Computed values

the reaction CCHCHCHC* → CCHCHCC* + H* on Al-terminated D023-ZrAl3(110) was studied in rev-vdW-DF2 (remark: not checked against measurements), where its reaction energy (each species adsorbed separately) equals 0.20 eV.
Within RPBE//rev-vdW-DF2, the reaction Si3H8* → SiH3SiH2* + SiH3* on Si-terminated NbSi2(10-12) precovered with 6.5 Br per nm² (1.53 nm² cell) (remark: not checked against measurements; the surface itself rearranges; an adsorbed state may be short-lived; the layer rearranges into a higher form than its reference, and a lower one may exist) is found to have a reaction energy (each species adsorbed separately) of 0.64 eV.
Within r²SCAN+rVV10//rev-vdW-DF2, the cleavage of CCO* into C2* and O* on Al/Cu-terminated η2-CuAl(001) (setting with b shortest and a longest) (remark: not checked against measurements) is found to have a reaction energy (each species adsorbed separately) of -0.41 eV.
Within RPBE//rev-vdW-DF2, the HCO* → CO* + H* step on ZrSi2(021) with Si termination and axes c < a < b (remark: not checked against measurements) is found to have a reaction energy (each species adsorbed separately) of -0.19 eV.
the reaction N2H4* → 2 NH2* on Ru(10-15) precovered with 2.4 Me-amd per nm² (1.69 nm² cell, Me-amd: N,N'-dimethylacetamidinate) was studied in r²SCAN+rVV10//rev-vdW-DF2 (remark: not checked against measurements), where its reaction energy (each species adsorbed separately) equals -2.22 eV.
Within r²SCAN+rVV10//rev-vdW-DF2, the reaction Ta(cyclo[CCHCHCHCH])(Cp)* → Ta(Cp)* + cyclo[CCHCHCHCH]* on N-terminated ε-TaN(10-11) (remark: this method puts whole depositions too far uphill; an adsorbate's ring lies on the surface, and has nearly left its metal) is found to have a reaction energy (each species adsorbed separately) of 0.24 eV.
Within optB88-vdW//rev-vdW-DF2, the step NH3* + Br* → NH2* + HBr* on Mo(321) with a preadsorbed Br coverage of 6.3 nm⁻² (1.11 nm² cell) (remark: not checked against measurements; the layer rearranges into a higher form than its reference, and a lower one may exist) is found to have a reaction energy (each species adsorbed separately) of 1.26 eV.
the reaction Ni(tmeda)Cl2* → Ni(CH3N(CH3)CH2CHN(CH3)CH3)Cl2* + H* on Al-terminated NiAl(100) (tmeda: tetramethylethylenediamine) was studied in optB88-vdW//rev-vdW-DF2 (remark: this method puts whole depositions too far uphill), where its reaction energy (each species adsorbed separately) equals -0.40 eV.
the reaction Cu(P(CH3)3)(Cp)* → Cu(P(CH3)3)* + (Cp)* on Cu(111) was studied in RPBE//rev-vdW-DF2 (remark: this method puts whole depositions too far uphill), where its reaction energy (each species adsorbed separately) equals -0.36 eV.
The ligand transfer Cl* + Htfac → tfac* + HCl (tfac = trifluoroacetylacetonate), which hands tfac to a top Hf atom (originally bonded to 4 O and 3 Cl) on chlorinated monoclinic HfO2(-111), with 9.2 Cl per nm² (1.31 nm² cell) was studied in r²SCAN+rVV10 (remark: not checked against measurements; a far lower form of the product probably exists; includes the strain of a crowded layer), where its reaction energy (from the separated reactants to the separated products) equals 0.36 eV, its reaction energy (from the separated reactants to the adsorbed products, before desorption) equals 0.17 eV and its desorption energy of the gaseous product equals 0.20 eV.
the reaction cyclo[CH2CH2CH2CHCHCH]* → chd* + H* on Al/Ru-terminated RuAl(110) (chd: 1,3-cyclohexadiene) was studied in r²SCAN+rVV10//rev-vdW-DF2 (remark: not checked against measurements; the slab's lower magnetic state isn't used), where its reaction energy (each species adsorbed separately) equals -0.38 eV.
the reaction CH3NH* → CH3* + NH* on Al/Cu-terminated θ-CuAl2(101) was studied in optB88-vdW//rev-vdW-DF2 (remark: not checked against measurements), where its reaction energy (each species adsorbed separately) equals -0.45 eV.